First-principles data

Calculations on Pb2ZnMoO6 (R3) with r²SCAN+U yield a D_calc of 8.52 g cm⁻³ and a decomposition energy (negative if stable) of 77 meV atom⁻¹.